{"compound": "Cd2AsCl", "space_group": "I-42d", "method": "r2SCAN+D3(BJ)", "calculated E_gap [eV]": 0.96}
{"compound": "ordered In0.5Al0.5P", "space_group": "I-42d", "system": "biaxially strained by -1.5% in the (001) plane", "method": "HSE", "remark": "without LO-TO splitting", "ω_max(Γ) [cm⁻¹]": 453}
{"compound": "Mo3N", "space_group": "P6322", "system": "keeping the Ti3N lattice", "method": "r²SCAN", "frequency of the lowest Γ-point optical mode (negative values denote imaginary frequencies) [cm⁻¹]": 102.3}
{"compound": "KRbSe", "space_group": "F-43m", "method": "GGA-PBEsol", "ε(0)": 6.2}
{"compound": "PdInNiSn2", "space_group": "P3m1", "method": "HSE", "electronic density of states near the Fermi level (within about 0.2 eV) [states/eV per atom]": 0.356}
{"compound": "BeCdSn2P4", "space_group": "I-4", "method": "DFT-LDA", "average volume per atom [Å³ per atom]": 21.5}
{"compound": "IrCu3", "space_group": "P-6m2", "method": "GGA-PBEsol", "average volume per atom [Å³ per atom]": 12.3}
{"compound": "Te4AsP3Se2", "space_group": "Cm", "method": "PET-OMAD-S+D3(BJ) (machine-learned potential)", "average volume per atom [Å³ per atom]": 22.5}